DFT results

triclinic AgMnAlTe3 (P1) by SevenNet-l3i5 (machine-learned potential) -> bulk modulus 41 GPa
cubic MgYCuGa (F-43m) by PET-MAD-S 1.6 (machine-learned potential) -> bulk modulus 61 GPa
orthorhombic Zn3RhGa2 (Immm) by PBEsol -> bulk modulus 96 GPa
tetragonal TiZrCu2 (P4mm) by MACE-MPA-0 (machine-learned potential) -> bulk modulus 119 GPa